## 4H-carborundum, S_C–S_C, 4H polytype, charge +1, spin 1/2, on the hexagonal site of C and the quasi-cubic site of C, about Cs symmetry, nucleus: Si with 4 C at 1.88 to 1.89 Å, 2.71 Å from the atom with the most spin
HSE06 hybrid DFT results
atomic spin population (Voronoi partitioning): 0.055 electrons
s contribution to the site's PAW-sphere spin magnetisation: -0.001 electrons
PAW-sphere p spin population of the atom: 0.002 electrons
d-orbital spin population in the atom's PAW sphere: 0.013 electrons

## gaseous Mo(NH2)3, name: triamidomolybdenum
binary-encounter-Bethe (BEB) theory on Hartree-Fock orbitals with an ωB97M-V threshold results
remark: not checked against measurements
total electron-impact ionization cross section at 10 eV: 0.241 Å²

## bare Ru(0001), band of the symmetric Ru-C stretch of CH bonded to two C and Ru (one mode per cell) at the reacting site after the step RuCp2 → C10H9Ru* + H* (RuCp2 dissociates at a C-H bond of a ring), 1.0 nm² cell
DFT (PBEsol) results
remark: not checked against measurements; the product may have lower forms
surface-normal component of the infrared intensity per cell: 2.1 km/mol

## nickel monosilicide (#62), Ca_Si center, Δμ_i ≤ 0 and vacancy E_f ≥ 0 as the only bounds on the rich limits, no limits from other compounds
RPBE on r2SCAN geometries results
remark: not checked against measurements
Ca impurity formation energy in the Ni-rich limit, referenced to bulk Ca: 0.72 eV
Ca impurity formation energy in the Si-rich limit, referenced to bulk Ca: 1.65 eV

## amorphous Ga-Zn oxide (Ga:Zn = 1:5), Zn atom (bonded to 4 O at 1.95 to 2.03 Å), defect-free, quenched sample 5
LAK on r2SCAN geometries results
remark: such values missed their lab check; a learned potential made the glass
⁶⁷Zn NQCC (C_Q): 32.4 MHz

## pristine ZrN(100), ordered monolayer of the carboxylic acid C11H5F17O2 (R-COOH → RCOO* + ½ H2, R = 1H,1H,2H,2H-perfluorodecyl), surface density 2.73 molecules per nm², 2 in each cell
optB88-vdW on rev-vdW-DF2 geometries results
remark: not checked against measurements
average reaction energy per adsorbate (uncoated surface and gas as reference, negative = favourable): -4.18 eV

## Ir(C₂H₄)₂(acac)/HCOOH thermal ALD process for Ir on Ir(211), doses: 10 Pa for 2 s then 100 Pa for 10 s, with 5 s purges, acac: acetylacetonate
a mean-field microkinetic model on RPBE//rev-vdW-DF2 (worse than guessing on published processes) results
remark: this model missed its lab check; every site acts as a step edge in the model; the model has no sink for the precursor's carbon, so any that stays limits growth; self-limited growth
net Ir atom uptake per ALD cycle at 400 °C: 0.72 atoms/nm²

## TS for inward diffusion of F at Sc-terminated ScSi(010), axes c < a < b, the most weakly bound atom of an adsorbed layer of 5.2 F atoms/nm² (3 per cell), with the others left on the surface, between its most stable site on the surface and that up to 2.15 Å deep
rev-vdW-DF2 results
remark: the saddle leads to a state with another adatom moved
largest atomic displacement in the host lattice caused by all the cell's fluorine atoms together: 1.23 Å
lattice distortion energy of the host per cell, induced by all F atoms together: 2.64 eV